At the rev-vdW-DF2 level, Ru(PF2)2 adsorbed on the Ru(0001) surface shows a shortest bond from adsorbate Ru to surface Ru of 2.58 Å, a shortest bond from adsorbate P to surface Ru of 2.27 Å, a Ru-P bond length within the adsorbate of 2.27 Å and a longest F-P bond length within the adsorbate of 1.63 Å.